Computed values

Q: What does ωB97X-D3(BJ) give for an intermediate in the gas-phase formation of SiHCl3 and Al(CH3)2Cl from SiCl4 and AlH(CH3)2 via ligand exchange (singlet, with both the old and the new bonds)?
A: The Si-Cl distance (bond that the reaction breaks) is 2.21 Å, the Si-Cl Mayer bond order (bond that the reaction breaks) is 0.79, the Al-H distance (bond that the reaction breaks) is 1.69 Å, the Al-H Mayer bond order (bond that the reaction breaks) is 0.41, the Si-H distance (bond that the reaction forms) is 1.63 Å and the Si-H Mayer bond order (bond that the reaction forms) is 0.53.

Task: estimate the ωB97X-D3(BJ) result for the gas-phase oxidative addition Rh(CH2CHCH2)(CO)2 + SiH2Cl2 → Rh(CH2CHCH2)(SiH2Cl)Cl(CO)2 (remark: a species has a lower, rearranged form).
Answer: Si-Cl distance (broken bond, in the product) 2.74 Å, Si-Cl Mayer bond order (broken bond, in the product) 0.18, Rh-Si distance (new bond in the product) 2.33 Å, Rh-Si Mayer bond order (new bond in the product) 0.80, Rh-Cl distance (new bond in the product) 2.38 Å and Rh-Cl Mayer bond order (new bond in the product) 0.80

Q: What does B3LYP-D4/C-PCM give for the intermediate in the aqueous cleavage of the Si-Cl bond of Si(OSiH3)3-Cl (a cluster model of SiO2 with leftover Cl) by HF2⁻ (3 further explicit waters, etchant at 1 mol/L, associative path; at this point: adduct)?
A: The Si-Cl distance (bond to the leaving group) is 2.391 Å, the Si-F distance (new bond) is 1.735 Å and the angle between the new bond and the bond to the leaving group is 179 degrees.

Task: estimate the ωB97X-D3(BJ) result for the vapor-phase ligand metathesis of SiCl4 with Al(C2H5)3 giving SiCl3CH2CH3 and Al(C2H5)2Cl.
Answer: Si-Cl distance (reacting bond in the first reactant) 2.02 Å, Si-Cl Mayer bond order (reacting bond in the first reactant) 1.25, Hirshfeld charge on the Si in the first reactant 0.34 e, Al-C distance (reacting bond in the second reactant) 1.96 Å, Al-C Mayer bond order (reacting bond in the second reactant) 1.03 and Hirshfeld charge on the Al in the second reactant 0.57 e

Q: What does ωB97X-D3(BJ) give for the gas-phase oxidative addition Ru(cymene) + SiH2Cl2 → Ru(SiH2Cl)(cymene)Cl (cymene: p-cymene)?
A: The Si-Cl distance (broken bond, in the product) is 3.08 Å, the Si-Cl Mayer bond order (broken bond, in the product) is 0.05, the Ru-Si distance (new bond in the product) is 2.35 Å, the Ru-Si Mayer bond order (new bond in the product) is 0.90, the Ru-Cl distance (new bond in the product) is 2.28 Å and the Ru-Cl Mayer bond order (new bond in the product) is 0.91.

Q: What does ωB97X-D3(BJ) give for the SiH2Cl + SiH3Cl abstraction channel of the gas-phase SiH2Cl2 + SiH3 reaction?
A: The Si-Cl distance (reacting bond in the first reactant) is 2.04 Å, the Si-Cl Mayer bond order (reacting bond in the first reactant) is 1.18 and the Hirshfeld charge on the Si in the first reactant is 0.35 e.

Q: What does ωB97X-D3(BJ) give for the transition state of the gas-phase silylation Ti(CH3)Cl3 + Si2H6 → Ti(SiH3)(CH3)Cl2 + SiH3Cl (singlet path)?
A: The Si-Cl distance (forming bond) is 2.30 Å and the Si-Cl Mayer bond order (forming bond) is 0.65.

Task: estimate the ωB97X-D3(BJ) result for the transition structure for gas-phase silyl-group transfer between HfCl4 and Si2H6 to form Hf(SiH3)Cl3 and SiH3Cl (singlet path).
Answer: Si-Cl distance (forming bond) 2.20 Å and Si-Cl Mayer bond order (forming bond) 0.82

Task: estimate the ωB97X-D3(BJ) result for the reactant complex of the gas-phase ligand exchange ScCl3 + Si2H6 → ScHCl2 + SiH3SiH2Cl (singlet).
Answer: Si-Cl distance (bond that the reaction forms) 3.55 Å and Si-Cl Mayer bond order (bond that the reaction forms) 0.00

Task: estimate the B3LYP-D4/C-PCM result for the intermediate in the aqueous cleavage of the Si-Cl bond of Si(OSiH3)(OH)2-Cl (a cluster model of SiO2 with leftover Cl) by HF2⁻ (3 further explicit waters, etchant at 1 mol/L, associative path; at this point: adduct).
Answer: Si-Cl distance (bond to the leaving group) 2.378 Å, Si-F distance (new bond) 1.725 Å and angle between the new bond and the bond to the leaving group 179 degrees

Q: What does ωB97X-D3(BJ) give for the transition structure for formation of AlCl2I and SiH2ClI via gas-phase ligand exchange of AlCl3 with SiH2I2 (singlet path)?
A: The Si-Cl distance (forming bond) is 2.35 Å and the Si-Cl Mayer bond order (forming bond) is 0.64.

Q: What does ωB97X-D3(BJ) give for the activated complex in the gas-phase reaction between HCl and Si(NH2)4 yielding NH3 and SiCl(NH2)3 (singlet path, step 2 of 2; second reactant: a molecular model of an amino group; surface modeled: silicon nitride)?
A: The Si-Cl distance (bond that the reaction forms) is 2.66 Å and the Si-Cl Mayer bond order (bond that the reaction forms) is 0.47.

Q: What does ωB97X-D3(BJ) give for the transition state of the gas-phase ligand exchange MoO2Cl2 + SiH2I2 → MoO2ClI + SiH2ClI (singlet path)?
A: The Si-Cl distance (forming bond) is 2.29 Å and the Si-Cl Mayer bond order (forming bond) is 0.69.

Q: What does ωB97X-D3(BJ) give for the transition structure for formation of TaCl4I and SiH2ClI via gas-phase ligand exchange of TaCl5 with SiH2I2 (singlet path)?
A: The Si-Cl distance (forming bond) is 2.30 Å and the Si-Cl Mayer bond order (forming bond) is 0.69.

Q: What does B3LYP-D4/C-PCM give for the second transition state in the aqueous cleavage of the Si-Cl bond of SiH3-Cl by water (3 further explicit waters, in pure water, associative path; at this point: Si-Cl breaks and H transfer)?
A: The Si-Cl distance (bond to the leaving group) is 2.630 Å and the magnitude of the imaginary frequency is 527 cm-1.

Task: estimate the ωB97X-D3(BJ) result for the BCl2 + SiCl4 abstraction channel of the gas-phase BCl3 + SiCl3 reaction.
Answer: Si-Cl distance (new bond in the second product) 2.02 Å, Si-Cl Mayer bond order (new bond in the second product) 1.25 and Hirshfeld charge on the Si in the second product 0.34 e

Q: What does ωB97X-D3(BJ) give for the gas-phase reaction SiCl(CH3)3 + SiF(OSiH3)3 → SiF(CH3)3 + SiCl(OSiH3)3 (second reactant: a molecular model of a fluoride; surface modeled: silica)?
A: The Si-Cl distance (reacting bond in the first reactant) is 2.08 Å, the Si-Cl Mayer bond order (reacting bond in the first reactant) is 1.09, the Hirshfeld charge on the Si in the first reactant is 0.39 e, the Si-F distance (reacting bond in the second reactant) is 1.58 Å, the Si-F Mayer bond order (reacting bond in the second reactant) is 1.22 and the Hirshfeld charge on the Si at the reaction site in the second reactant is 0.63 e.

Q: What does ωB97X-D3(BJ) give for the gas-phase reaction SiCl(CH3)3 + cyclo[CH2SiH2CH2SiH2] → Si(CH3)3(CH2SiH2CH2SiH2Cl) (second reactant: a molecular model of a carbosilane ring of two Si; surface modeled: a low-k organosilicate)?
A: The Si-Cl distance (reacting bond in the first reactant) is 2.08 Å, the Si-Cl Mayer bond order (reacting bond in the first reactant) is 1.09, the Hirshfeld charge on the Si in the first reactant is 0.39 e, the Si-C distance (reacting bond in the second reactant) is 1.89 Å, the Si-C Mayer bond order (reacting bond in the second reactant) is 1.03 and the Hirshfeld charge on the Si at the reaction site in the second reactant is 0.34 e.

Q: What does ωB97X-D3(BJ) give for the post-reactive complex for InCl3 + Si2H6 → In(SiH3)Cl2 + SiH3Cl (silylation, gas phase) (singlet)?
A: The Si-Cl distance (bond that the reaction forms) is 2.11 Å and the Si-Cl Mayer bond order (bond that the reaction forms) is 0.94.

Task: estimate the B3LYP-D4/C-PCM result for the transition state in the aqueous cleavage of the Si-Cl bond of Si(OSiH3)(OH)2-Cl (a cluster model of SiO2 with leftover Cl) by water (3 further explicit waters, in pure water, direct path with no adduct; at this point: Si-O forms, Si-Cl breaks and H transfer).
Answer: Si-Cl distance (bond to the leaving group) 2.163 Å, magnitude of the imaginary frequency 164 cm-1, Si-O distance (forming bond) 2.388 Å and angle between the forming bond and the bond to the leaving group 177 degrees

Task: estimate the B3LYP-D4/C-PCM result for the second transition state in the aqueous cleavage of the Si-Cl bond of Si(SiH3)3-Cl (a cluster model of silicon after a halogen's etch) by HO2⁻ (keeping its O-O bond) (3 further explicit waters, etchant at 1 mol/L, associative path; at this point: Si-Cl breaks and H transfer).
Answer: Si-Cl distance (bond to the leaving group) 2.866 Å and magnitude of the imaginary frequency 255 cm-1

Task: estimate the ωB97X-D3(BJ) result for the vapor-phase ligand metathesis of SiHCl3 with AlCl3 giving SiCl4 and AlHCl2.
Answer: Si-Cl distance (new bond in the first product) 2.02 Å, Si-Cl Mayer bond order (new bond in the first product) 1.25, Hirshfeld charge on the Si in the first product 0.34 e, Al-H distance (new bond in the second product) 1.56 Å, Al-H Mayer bond order (new bond in the second product) 0.96 and Hirshfeld charge on the Al in the second product 0.54 e

Task: estimate the ωB97X-D3(BJ) result for the transition state of the gas-phase reaction HfCp2Cl2 + cyclo[OSiH2OSiH2OSiH2] → Hf(OSiH2OSiH2OSiH2Cl)Cp2Cl (singlet path; second reactant: a molecular model of a siloxane ring of three Si; surface modeled: silica).
Answer: Si-Cl distance (forming bond) 2.17 Å and Si-Cl Mayer bond order (forming bond) 0.85

Task: estimate the ωB97X-D3(BJ) result for the product complex of the vapor-phase ligand redistribution WCl5 + SiH(CH3)3 → WHCl4 + SiCl(CH3)3 (doublet).
Answer: Si-Cl distance (bond that the reaction forms) 2.14 Å and Si-Cl Mayer bond order (bond that the reaction forms) 0.88